DFT results

formula; symmetry; case; functional; remark; result
LiTa3N4; P-3m1; -; r²SCAN; -; net moment 0.0 μB per atom
W2P; Pnma; -; r²SCAN; -; net moment 0.0 μB per atom
ZrRe4Ge2; P4_2/mnm; -; r²SCAN; -; calculated band gap 0.0 eV
NaMnAlO4; Pmmn; (010) face, another cut; r²SCAN; may be polar; surface energy 1.6 J/m²
Mg3Rh2Cu2CdSb4; P-4m2; (001) surface; r²SCAN; -; adsorption energy of whole H2 in r2SCAN -0.14 eV
Sc16Ge11Bi; P-4; -; r²SCAN; -; bulk modulus 85 GPa
In2GaBAs4; I-4; (103) surface; r²SCAN; may be polar; surface energy 0.8 J/m²
Mo7C6; Imm2; -; GGA-PBEsol; -; bulk modulus 349 GPa